Task: estimate the optB88-vdW//rev-vdW-DF2 result for SiF2N(CH3)2* → SiFN(CH3)2* + F* on the Si-terminated C54-TiSi2(111) surface (remark: the same calculation in rev-vdW-DF2 missed its lab check).
Answer: activation barrier from the adsorbed reactant 0.84 eV

Task: estimate the transition-state theory on HSE06-D3(BJ)//r2SCAN+rVV10 result for the reaction N-H* + MoO2Br2 → N-MoO2Br* + HBr on AlN(0001) with 75% of the surface Al atoms bearing NH2 and 25% bearing NH3 (surface cell area 1.00 nm², p = 10 Pa) (remark: r2SCAN+rVV10 missed its lab check on sticking probabilities; includes a surface proton's move; the polar slab has an unscreened field).
Answer: Arrhenius activation energy of the reaction from the adsorbed state (250 °C) 0.60 eV and log10 of the rate constant of the reaction from the adsorbed state in s⁻¹ (250 °C) 7.9

Task: estimate the hybrid DFT (HSE06) result for Pd on Hf's site in monoclinic HfO2 in P21/c (net spin 2 μB at charge +2 and 1 μB at charge +1) (remark: such values missed their lab check).
Answer: effective phonon energy (charge +2, along the +2/+1 configuration coordinate) 23 meV, relaxation energy (charge +1, from the geometry of charge +2) 0.93 eV, Huang Rhys factor (charge +1, from the geometry of charge +2) 29, effective phonon energy (charge +1, along the +2/+1 configuration coordinate) 25 meV and emission width at 0 K (electron capture at charge +2) 0.44 eV

Task: estimate the r2SCAN+rVV10 result for the reaction Si-N + NH3 → Si-NH2 + H-N of one molecule with one Si-N bond in amorphous Si2N2O (at one 1.72 Å bond picked as typical, with the attacked Si bonded to 4 N, and the leaving N to 3 Si at angles of 118° and 128° to the bond, before the molecule comes) (remark: a learned potential made the glass).
Answer: Bader charge of the attacked Si 3.10 e and Bader charge of the leaving N -2.32 e

Task: estimate the r2SCAN with HSE06 band edges result for Ag on Al's site in CuAu-ordered GaAlAs2 in P-4m2 (an ordered alloy) (remark: less sure for a partly filled d or f shell).
Answer: transition level above valence band (0/-1) 0.37 eV, transition level below conduction band (0/-1) 1.48 eV, transition level above valence band (-1/-2) 0.93 eV and transition level below conduction band (-1/-2) 0.91 eV

Q: What does RPBE//rev-vdW-DF2 give for the reaction IrF4* → IrF3* + F* on Al/Ir-terminated IrAl(110) (remark: the saddle has no imaginary mode on a rigid slab; further bonds break past the saddle)?
A: The activation barrier from the adsorbed reactant is 0.59 eV.

Task: estimate the r2SCAN-D4//ωB97X-D3(BJ) result for the insertion reaction GeCl4 + SiF2 → GeCl3SiClF2 in the gas phase (remark: the same calculation in ωB97M-V missed its lab check on activation energies).
Answer: activation enthalpy at 298 K (from separated reactants, singlet path) 26.8 kJ/mol

Task: estimate the transition-state theory on optB88-vdW//r2SCAN+rVV10 result for tetrakis(dimethylamido)hafnium adsorbed on a full inhibitor layer of butanethiol (bound by BuSH + OH* → C4H9S* + H2O; 5.7 per nm²), less one molecule per cell, on native oxide of Co metal (wurtzite CoO(0001) model, 5.7 bridging OH groups per nm²) (surface cell area 1.40 nm², p = 10 Pa) (remark: not checked against measurements; this method nearly closes the oxide's gap; with estimated vibrations).
Answer: log10 of the equilibrium fractional coverage by the intact molecule, ignoring reactions (250 °C) -8.8

Q: What does PBEsol + Boltzmann transport with a constant mean free path give for LuAg2 in I4/mmm (r2SCAN structure) (remark: the same calculation in r2SCAN missed its lab check)?
A: The ordinary weak-field Hall coefficient at 295 K (negative if electron-like) (field along a) is -3.43 ×10⁻¹⁰ m³/C, the ordinary weak-field Hall coefficient at 295 K (negative if electron-like) (field along c) is 2.94 ×10⁻¹⁰ m³/C and the ordinary weak-field Hall coefficient at 295 K (negative if electron-like) (averaged over directions) is -1.30 ×10⁻¹⁰ m³/C.

Q: What does PBEsol + Landauer transport give for the asymmetric 48.2° grain boundary (5 -7 1)/(-1 -1 1) (Σ15) in L12 Ni3Si (remark: the same calculation in r2SCAN missed its lab check on pure metals' clean boundaries; a form of nearly equal energy has another resistance)?
A: The specific resistance is 11.0 fΩ m², the mean electron reflection probability (incident from the (5 -7 1) grain) is 76.1 %, the mean electron reflection probability (incident from the (-1 -1 1) grain) is 76.4 % and the Landauer conductance per area is 0.06905 ×10¹⁵ S/m².

Task: estimate the r2SCAN+rVV10 result for Al–Sc co-doped polar o-phase Hf0.5Zr0.5O2 (Pca2_1) with Al on 3.12% and Sc on 3.12% of cation sites, compensated by vacancies on 1.56% of O sites (relaxed lattice parameters and positions (zero stress), one Hf15Zr15AlScO63 SQS, no configurational averaging).
Answer: mean static permittivity (at fixed strain) 23.1, static permittivity along the long axis a (at fixed strain) 19.4, static permittivity along b (at fixed strain) 24.5 and static permittivity along the polar axis c (at fixed strain) 25.4

Task: estimate the PBE0-D3(BJ)//ωB97X-D3(BJ) result for the gas-phase ion-pair formation e⁻ + AlCl3(NCMe) → AlCl2(NCMe)⁺ + Cl⁻ + e⁻ (NCMe: acetonitrile) (remark: not checked against measurements).
Answer: thermochemical threshold energy at 0 K 7.43 eV

Q: What does B2GP-PLYP-D3(BJ)//ωB97X-D3(BJ) give for the gas-phase dissociative ionization e⁻ + Hacac → acac⁺ (rearranged) + H + 2 e⁻ (parent molecule: acetylacetone (enol), acac: the neutral radical of the acetylacetonato ligand) (remark: this method's mean absolute error is over its lab check's limit)?
A: The thermochemical threshold energy at 0 K is 12.37 eV.

Q: What does harmonic transition-state theory on RPBE//rev-vdW-DF2 give for the dissociation of adsorbed N2H4 into 2 adsorbed NH2 on Ru(0001) at an acac precoverage of 1.9 nm⁻² (1.59 nm² cell, acac: acetylacetonate)?
A: The log10 of the forward rate constant in s⁻¹ (200 °C) is 7.7, the log10 of the forward rate constant in s⁻¹ (300 °C) is 8.7, the log10 of the forward rate constant in s⁻¹ (400 °C) is 9.5 and the log10 of the backward rate constant in s⁻¹ (300 °C, per site at unit coverages) is 2.6.

Q: What does r2SCAN-D4/SMD//B3LYP-D4 give for the aqueous cleavage of the Si-Si bond of SiH2(OH)-SiF3 (a cluster model of silicon) by water (3 further explicit waters, in pure water, associative path) (remark: this method missed its lab check; in ωB97M-V/SMD it lies below a neighboring minimum, so is no barrier from that side; the vibrations don't confirm a saddle)?
A: The Gibbs energy of the first transition state relative to the separated reactants (Si-O forms, 25 °C) is 24.0 kJ/mol.

Q: What does DFT (r2SCAN) give for Sc2Pt in Pnma (structure optimized with r2SCAN, axes chosen so that c > a > b)?
A: The ballistic conductance per area (across the (001) plane) is 0.371 ×10¹⁵ S/m², the ballistic conductance per area (across the (100) plane) is 0.251 ×10¹⁵ S/m², the ballistic conductance per area (across the (010) plane) is 0.418 ×10¹⁵ S/m², the ballistic conductance per area (across the (110) plane) is 0.377 ×10¹⁵ S/m², the ballistic conductance per area (across the (101) plane) is 0.311 ×10¹⁵ S/m² and the ballistic conductance per area (across the (011) plane) is 0.402 ×10¹⁵ S/m².

Q: What does RPBE on rescaled rev-vdW-DF2 geometries give for In in place of one Si atom 2.5 Å below the Ni/Si-terminated NiSi(111) surface (axes b < a < c) (remark: the same calculation in rev-vdW-DF2 missed its lab check on pure metals)?
A: The substitution energy (In taken from gaseous InH3 minus 3/2 H2, Si returned to solid Si) is -0.39 eV and the segregation energy (from the like site 4.9 Å deep, negative if this site is favored) is -0.01 eV.

Q: What does rev-vdW-DF2 give for an ordered monolayer of the sulfonic acid C12H26O3S (R-SO3H → RSO3* + H*, R = dodecyl, H* on a surface anion) on adsorbate-free α-Al2O3(0001) (5.11 molecules/nm², 1 per cell) (remark: this kind of calculation missed its lab check; such changes were mostly too negative)?
A: The change in work function on coating (the step in the vacuum level, with no band bending) is -2.04 eV.

Q: What does LDA on r2SCAN geometries give for the I1-type BSF on (0001) in Ti in P6_3/mmc (3% tensile strain normal to the plane, including the work done against the constant normal stress) (remark: not checked against measurements)?
A: The fault energy is 176 mJ/m².

Q: What does LC-ωPBE-D3(BJ)/SMD//B3LYP-D4 give for the aqueous cleavage of the P-O bond of PO(OH)2-OPO(OH)2 (a cluster model of phosphosilicate glass) by HF2⁻ (3 further explicit waters, etchant at 1 mol/L, associative path) (remark: this method missed its lab check; in ωB97M-V/SMD it lies below a neighboring minimum, so is no barrier from that side)?
A: The Gibbs energy of the second transition state relative to the separated reactants (H transfer, 25 °C) is 9.0 kJ/mol.

Q: What does rev-vdW-DF2//r2SCAN+rVV10 give for the reaction Cl(g) → Cl(surface) on initially clean Al(111) after adsorption of 3.6 Cl atoms per nm² (0.83 nm² surface cell) (remark: r2SCAN+rVV10 missed its lab check; a rebuilt layer, which a real surface needn't reach)?
A: The mean reaction energy (from zero up to this coverage) is -3.51 eV.

Task: estimate the ωB97M(2)//PBE0-D3(BJ) result for the gas-phase reaction Al(EtCp)(CH3)2 → Al(CH3)3 + cyclo[C(CH2)CHCHCHCH] (remark: not checked against measurements).
Answer: reaction enthalpy at 298 K 153.9 kJ/mol

Task: estimate the hybrid DFT (HSE06) result for interstitial O in amorphous In-Ga-Zn oxide (In:Ga:Zn = 2:1:2) (at a site where it rests at charge 0 as a peroxide ion, with O bonded to Zn at 1.95 Å, In at 2.14 Å, and O bonded to In at 2.17 Å, In at 2.34 Å) (remark: a learned potential made the glass; not checked against measurements, and a related check on crystals missed; a single hole may be bound too weakly; one site in one model).
Answer: effective correlation energy U -0.94 eV

Q: What does r2SCAN with half a core hole give for an O atom (neighbours Ga at 1.85 Å (which has 4 O), Ga at 1.89 Å (4 O), Ga at 1.96 Å (5 O)) in In-Ga-Zn oxide (amorphous, 1:3:2 metal atomic ratio) (defect-free, melt-quenched sample 4, broadened by 1 eV, energy scale aligned to the experimental peak of ZnO) (remark: such values missed their lab check; a learned potential made the glass)?
A: The onset of the O K-edge absorption (where the cross-section reaches 0.25 Mb) is 533.04 eV, the centroid of the O K-edge absorption (over 528 to 548 eV) is 539.30 eV, the peak energy of the O K-edge absorption (1st of 2 peaks) is 537.6 eV and the peak energy of the O K-edge absorption (2nd of 2 peaks) is 539.8 eV.